Calculations on Nb4Pt (space group C2/m) with SevenNet-0 (machine-learned potential) yield a polycrystalline shear modulus in the Voigt-Reuss-Hill approximation of 21.73 GPa, a Young's modulus E in the Hill approximation of 62.57 GPa, a ν (Hill average) of 0.440, a vL (polycrystal) of 4.340 km s⁻¹, an aggregate shear-wave velocity VS of 1.424 km s⁻¹ and an elastic-constant Debye temperature TD of 185.6 K.